DFT results

BaMg₁₁Al (space group #12)
functional: DFT-r2SCAN
mean atoms-in-molecules (AIM) charge on Ba: 1.01 e
mean atoms-in-molecules (AIM) charge on Al: -4.32 e